aqueous complexation of [Sb(OH)3] by H4SiO4 to produce [Sb(H3SiO4)(OH)2(H2O)], ligand, in any protonation state: silicate | DLPNO-CCSD(T)/CBS//B3LYP-D4 plus ωB97M-V/SMD solvation with no outer waters (remark: not checked against measurements, and ωB97M-V/SMD's mean absolute error on binding constants is 8.1 log units) | log K_eq at 25 °C: -2.2
[MoOF5(OH)]²⁻(aq) + HF(aq) ⇌ [MoOF6]²⁻(aq) + H2O | ωB97M-V/SMD//B3LYP-D4 with no outer waters (remark: not checked against measurements, and ωB97M-V/SMD's mean absolute error on binding constants is 8.1 log units) | log K_eq at 25 °C: 6.5 | standard reaction Gibbs energy at 25 °C: -37.2 kJ mol⁻¹
formation of [WO2(C2H4O2)(OH)2(H2O)] and H2O from [WO2(OH)2(H2O)2] and C2H4O2 in aqueous solution, ligand, in any protonation state: acetate | PBE0-D3(BJ)/SMD//B3LYP-D4 with 12 explicit outer waters (remark: not checked against measurements, and ωB97M-V/SMD's mean absolute error on binding constants is 1.8 log units) | log K_eq at 25 °C: -0.2
the aqueous equilibrium [TaO(OH)3(H2O)2] + C10H16N2O8 ⇌ [Ta(C10H12N2O8)(OH)(H2O)] + 4 H2O, ligand, in any protonation state: ethylenediaminetetraacetate | r2SCAN-D4/SMD//B3LYP-D4 with 12 explicit outer waters (remark: not checked against measurements, and ωB97M-V/SMD's mean absolute error on binding constants is 1.8 log units) | log K_eq at 25 °C: 11.9
aqueous equilibrium [B(OH)4]⁻ + C6H6O2 ⇌ [B(C6H4O2)(OH)2]⁻ + 2 H2O, ligand, in any protonation state: catecholate | PBE0-D3(BJ)/SMD//B3LYP-D4 with 12 explicit outer waters (remark: not checked against measurements, and ωB97M-V/SMD's mean absolute error on binding constants is 1.8 log units) | log K_eq at 25 °C: 5.9
aqueous equilibrium [SiO(OH)3]⁻ + C2H4O2 ⇌ [Si(C2H3O2)(OH)4]⁻, ligand, in any protonation state: acetate | ωB97M-V/SMD//B3LYP-D4 with no outer waters (remark: not checked against measurements, and ωB97M-V/SMD's mean absolute error on binding constants is 8.1 log units) | log K_eq at 25 °C: 1.0 | standard reaction Gibbs energy at 25 °C: -5.4 kJ mol⁻¹
substitution step from [Ge(OH)5]⁻ to [Ge(C2H4NO2)(OH)4]⁻ in water (C2H5NO2 consumed, H2O released), ligand, in any protonation state: glycinate | ωB97M-V/SMD//B3LYP-D4 with 12 explicit outer waters plus a DLPNO-CCSD(T) correction found without them (remark: not checked against measurements, and ωB97M-V/SMD's mean absolute error on binding constants is 1.8 log units) | log K_eq at 25 °C: 3.5
the aqueous equilibrium [WO2F(OH)(H2O)2] + HF ⇌ [WO2F2(H2O)2] + H2O | ωB97M-V/C-PCM//B3LYP-D4 with no outer waters (remark: not checked against measurements, and ωB97M-V/SMD's mean absolute error on binding constants is 8.1 log units) | log K_eq at 25 °C: 5.2
binding of neutral C2H5NO2 to [Ti(C2H4NO2)(OH)3(H2O)] in water yielding [Ti(C2H4NO2)2(OH)2] and 2 H2O, ligand, in any protonation state: glycinate | r2SCAN-D4/SMD//B3LYP-D4 with no outer waters (remark: not checked against measurements, and ωB97M-V/SMD's mean absolute error on binding constants is 8.1 log units) | log K_eq at 25 °C: 2.6
[SiO2(OH)2]²⁻(aq) + C2H5NO2(aq) ⇌ [SiO(C2H3NO2)(OH)2]²⁻(aq) + H2O, ligand, in any protonation state: acetohydroxamate | r2SCAN-D4/SMD//B3LYP-D4 with no outer waters (remark: not checked against measurements, and ωB97M-V/SMD's mean absolute error on binding constants is 8.1 log units) | log K_eq at 25 °C: 5.0
[Hf(OH)6]²⁻(aq) + H4SiO4(aq) ⇌ [Hf(H3SiO4)(OH)5]²⁻(aq) + H2O, ligand, in any protonation state: silicate | r2SCAN-D4/SMD//B3LYP-D4 with no outer waters (remark: not checked against measurements, and ωB97M-V/SMD's mean absolute error on binding constants is 8.1 log units) | log K_eq at 25 °C: 9.2
aqueous complexation of [Sb(OH)3] by C2H5NO2 to produce [Sb(C2H4NO2)(OH)2(H2O)], ligand, in any protonation state: glycinate | r2SCAN-D4/SMD//B3LYP-D4 with no outer waters (remark: not checked against measurements, and ωB97M-V/SMD's mean absolute error on binding constants is 8.1 log units) | log K_eq at 25 °C: -3.3
[SnF4(OH)2]²⁻(aq) + HF(aq) ⇌ [SnF5(OH)]²⁻(aq) + H2O | ωB97M-V/SMD//B3LYP-D4 with 12 explicit outer waters (remark: not checked against measurements, and ωB97M-V/SMD's mean absolute error on binding constants is 1.8 log units) | log K_eq at 25 °C: 5.4 | standard reaction Gibbs energy at 25 °C: -30.6 kJ mol⁻¹
aqueous equilibrium [AsO2(OH)2]⁻ + C2H5NO2 + H2O ⇌ [As(C2H4NO2)(OH)5]⁻, ligand, in any protonation state: glycinate | ωB97M-V/SMD//B3LYP-D4 with no outer waters (remark: not checked against measurements, and ωB97M-V/SMD's mean absolute error on binding constants is 8.1 log units) | log K_eq at 25 °C: -8.5 | standard reaction Gibbs energy at 25 °C: 48.4 kJ mol⁻¹
the aqueous equilibrium [NbOF(OH)2(H2O)2] + HF ⇌ [NbOF2(OH)(H2O)2] + H2O | PBE0-D3(BJ)/SMD//B3LYP-D4 with no outer waters (remark: not checked against measurements, and ωB97M-V/SMD's mean absolute error on binding constants is 8.1 log units) | log K_eq at 25 °C: 7.9
the aqueous equilibrium [WO(O2)2(OH)2]²⁻ + H2O2 ⇌ [WO(O2)3]²⁻ + 2 H2O, ligand, in any protonation state: peroxide | ωB97M-V/SMD//B3LYP-D4 with 12 explicit outer waters plus a DLPNO-CCSD(T) correction found without them (remark: not checked against measurements, and ωB97M-V/SMD's mean absolute error on binding constants is 1.8 log units) | log K_eq at 25 °C: 6.4
aqueous complexation of [Ge(OH)4] by HF to produce [GeF(OH)3(H2O)] | ωB97M-V/SMD//B3LYP-D4 with no outer waters (remark: not checked against measurements, and ωB97M-V/SMD's mean absolute error on binding constants is 8.1 log units) | log K_eq at 25 °C: 2.9 | standard reaction Gibbs energy at 25 °C: -16.7 kJ mol⁻¹
formation of [RuF4(H2O)2] and H2O from [RuF3(OH)(H2O)2] and HF in aqueous solution | ωB97M-V/SMD//B3LYP-D4 with no outer waters (remark: not checked against measurements, and ωB97M-V/SMD's mean absolute error on binding constants is 8.1 log units) | log K_eq at 25 °C: 1.2 | standard reaction Gibbs energy at 25 °C: -7.1 kJ mol⁻¹
reaction of [TiOCl3(OH)]²⁻ with Cl⁻ and H⁺ in water to give [TiOCl4]²⁻ and H2O | PBE0-D3(BJ)/SMD//B3LYP-D4 with no outer waters and a literature proton hydration energy (remark: not checked against measurements, and ωB97M-V/SMD's mean absolute error on binding constants is 8.1 log units) | log K_eq at 25 °C: 10.7
formation of [MoO2(C3H5O3)(OH)(H2O)] and H2O from [MoO2(OH)2(H2O)] and C3H6O3 in aqueous solution, ligand, in any protonation state: L-lactate | r2SCAN-D4/SMD//B3LYP-D4 with 12 explicit outer waters (remark: not checked against measurements, and ωB97M-V/SMD's mean absolute error on binding constants is 1.8 log units) | log K_eq at 25 °C: 5.5
the aqueous equilibrium [NbOF2(OH)2(H2O)]⁻ + HF ⇌ [NbOF3(OH)(H2O)]⁻ + H2O | PBE0-D3(BJ)/SMD//B3LYP-D4 with no outer waters (remark: not checked against measurements, and ωB97M-V/SMD's mean absolute error on binding constants is 8.1 log units) | log K_eq at 25 °C: 10.5
reaction of [GeCl(OH)4]⁻ with Cl⁻ and H⁺ in water to give [GeCl2(OH)3]⁻ and H2O | r2SCAN-D4/SMD//B3LYP-D4 with no outer waters and a literature proton hydration energy (remark: not checked against measurements, and ωB97M-V/SMD's mean absolute error on binding constants is 8.1 log units) | log K_eq at 25 °C: 7.7
the aqueous equilibrium [TiO(OH)4]²⁻ + HF ⇌ [TiOF(OH)3]²⁻ + H2O | ωB97M-V/SMD//B3LYP-D4 with no outer waters (remark: not checked against measurements, and ωB97M-V/SMD's mean absolute error on binding constants is 8.1 log units) | log K_eq at 25 °C: 13.1 | standard reaction Gibbs energy at 25 °C: -74.8 kJ mol⁻¹
formation of [Zr(HPO4)(OH)2(H2O)3] and H2O from [Zr(OH)4(H2O)2] and H3PO4 in aqueous solution, ligand, in any protonation state: phosphate | ωB97M-V/SMD//B3LYP-D4 with 12 explicit outer waters (remark: not checked against measurements, and ωB97M-V/SMD's mean absolute error on binding constants is 1.8 log units) | log K_eq at 25 °C: 9.4 | standard reaction Gibbs energy at 25 °C: -53.8 kJ mol⁻¹